{"compound": "two-thirds As-terminated, one-third H-terminated Si(111) surface held at −1% strain", "method": "LDA", "E_graft [eV per site]": -0.286, "ionization energy [eV]": 5.05, "electron affinity (E_vac − EC) [eV]": 4.67}
{"compound": "⅔ CN + ⅓ H on the C face of 3C-SiC(111) at +0.8% strain", "method": "PBEsol", "E_graft [eV per site]": 0.345}
{"compound": "⅔ H + ⅓ OH on diamond (111)", "method": "PBEsol", "E_graft [eV per site]": 0.303}